Cd2HgS2Te (I-4m2), (100) surface, 8.6 Å film
functional: r²SCAN
calculated direct gap Eg,dir: 1.165 eV

TaVN (P3m1), neutral N vacancy, 27-atom cell, from the pure elements
functional: HSE06
remark: doubtful: it includes the strain energy of another functional's geometry
defect formation energy: 2.56 eV

Ba6PtS5 (C2/m), (010) surface, 6.7 Å film
functional: PBEsol
surface energy: 0.79 J m⁻²

Al₂ZnNi₂ (P4/mbm, tetragonal), neutral Ni-on-Zn antisite, 30-atom cell
functional: SG4
density of states N(E) averaged over approximately EF ± 0.4 eV: 0.329 states/eV per atom